{"compound": "monoclinic Mn3Ga2Al2(31-1)", "space_group": "C2/m, #12", "method": "DFT-r2SCAN", "γ_surf [J/m2]": 1.24}
{"compound": "orthorhombic SrB4S7(110)", "space_group": "Pmn21, #31", "method": "DFT-r2SCAN", "γ_surf [J/m2]": 0.47}
{"compound": "monoclinic Tl2ZrTe3(10-2)", "space_group": "P21/m, #11", "method": "r2SCAN+rVV10", "γ_surf [J/m2]": 0.29}
{"compound": "triclinic Ba24CrZr5O36(01-1)", "space_group": "P-1, #2", "method": "DFT-r2SCAN", "remark": "may be polar", "γ_surf [J/m2]": 0.72}